{"compound": "Cr at the Rh(111)/α-quartz SiO2(0001) coincidence interface with O-terminated SiO2", "system": "one impurity atom per 0.81 nm², near-coincidence match of 13:4 surface cells, in-plane rotation 13.9°, misfit accommodated by straining SiO2 -1.5% and -1.5%", "method": "DFT (r2SCAN)", "remark": "not checked against measurements; an idealized interface, with no sites tried inside the SiO2", "minimum segregation energy over all sites, relative to a substitutional site in bulk Rh (negative if bound) [eV]": -2.22}